Within GGA-PBEsol, Al₄Ni₃Pt [P4/mmm] (uniaxially strained by -4.5% along [110]) is found to have a V/N of 12 Å³ per atom.
Within r²SCAN, AlBaGeH [P3m1] (uniaxially strained by -1.5% along [0001]) is found to have a calculated lowest direct bandgap of 1.409 eV.